Simulation summary

AM05 gives W7Ag in C2/m a near-Fermi-level density of states (DOS, window half-width ≈ 0.2 eV) of 0.501 states/eV per atom.
r²SCAN predicts that Sr2CaCu in P4mm has a crystallographic density D_x of 3.139 g/cm^3, an avg. NN distance r_NN of 3.349 Å, a lattice constant a of 3.827 Å, a c-axis lattice parameter of 10.07 Å and an avg. NN distance at the Cu site (8 neighbors) of 3.218 Å.